| crystal | symmetry | system | functional | remark | result |
|---|---|---|---|---|---|
| beta-Si3N4 | P63/m | vacancy of Si next to interstitial H, net spin 0 μB at charge +1 and 1 μB at charge 0, in a metastable form at charge 0 | DFT (r2SCAN) | the same atoms are lower as another defect; the spin is unsure; such values missed their lab check | relaxation energy in charge state +1, from the equilibrium geometry of charge state 0 1.23 eV; Huang–Rhys S of the final charge state +1 after a vertical transition at the geometry of charge state 0 19; effective mode energy in charge state +1, one-dimensional +1/0 configuration coordinate 60 meV; relaxation energy in charge state 0, from the equilibrium geometry of charge state +1 1.23 eV; Huang–Rhys S of the final charge state 0 after a vertical transition at the geometry of charge state +1 18; effective mode energy in charge state 0, one-dimensional +1/0 configuration coordinate 64 meV |
| amorphous Ga-Zn oxide (Ga:Zn = 5:1) | - | Ga atom (bonded to 4 O; 3.43 Å from the defect) at interstitial H (charge -1; as a hydroxyl; nearest metals Ga at 2.5 Å, Zn at 2.5 Å, Ga at 2.6 Å, Ga at 2.7 Å and Ga at 2.9 Å) | DFT (r2SCAN) | such values missed their lab check; a learned potential made the glass; metals trap two of the electrons | ⁷¹Ga NMR quadrupolar coupling parameter C_Q -8.8 MHz; electric-field-gradient (EFG) asymmetry η 0.87 |
| gas-phase ion-pair formation e⁻ + TeH(NEt2) → Te(NEt2)⁺ + H⁻ + e⁻ | - | - | ωB97M-V//ωB97X-D3(BJ) | not checked against measurements; a ground state's spin is unsure; spin-contaminated | thermochemical threshold Eth(0 K) 9.06 eV |
| clean monoclinic HfO2(-111) surface | - | Si atom (in I3Si; bonded to 3 I, and to O of the surface) of reacted SiI4 (split into I3Si (on Hf and O) and I (on Hf)), surface coverage 0.76 nm⁻² | r2SCAN ΔSCF on r2SCAN+rVV10 geometries | its lab check passed, but had no case like this; other products may be lower | Si 2p3/2 core-level binding energy (CLBE, from the surface's pre-adsorption vacuum level, aligned to one measured peak) 108.10 eV |